First-principles data

compound, functional, remark, "log10 k_∞ (s⁻¹), upper bound, 200 °C", "log10 k_∞ (s⁻¹), upper bound, 300 °C", "log10 k_∞ (s⁻¹), upper bound, 400 °C"
the gas-phase reaction Al(GeH3)Cl2 → AlCl2 + GeH3, a collision-limit estimate on ωB97M(2)//PBE0-D3(BJ), not checked against measurements, -14.8, -9.2, -5.3